{"compound": "gaseous (CF3)2C=CH2⁺", "system": "doublet, cation of: hexafluoroisobutene", "method": "ωB97X-D3(BJ)", "lowest Hirshfeld spin population on one C atom that bears no H": 0.02, "highest Hirshfeld spin population on one C atom that bears no H": 0.39, "lowest spin population on an individual fluorine atom from Hirshfeld analysis": 0.00, "maximum Hirshfeld spin population on a single F atom": 0.05}